DFT results

According to PBEsol ΔSCF on HSE06 geometries, a Si atom (bonded to 1 O at 1.63 Å, 1 S at 1.99 Å and 2 Ge at 2.45 to 2.46 Å; bonded to the added S; 0.1 Å into the Si0.75Ge0.25 from the Si0.75Ge0.25/SiO2 interface at the channel's lower face) at a Si dangling bond (backed by two Ge and one O) with added S (charge 0; spin moment 1 μB; 0.8 Å into the amorphous SiO2 from the Si0.75Ge0.25/SiO2 interface at the channel's lower face) in a stack of HfO2/SiO2 on (001) Si0.75Ge0.25 coherently strained to silicon (remark: atoms' shifts narrowly missed their lab check; one small model of the interface; the alloy is an ordered stand-in; the frozen core made Si's shifts 12% too large in test molecules) has an initial-state term of ΔE_B(Si 2p) relative to the same atom in the defect-free model of -0.11 eV.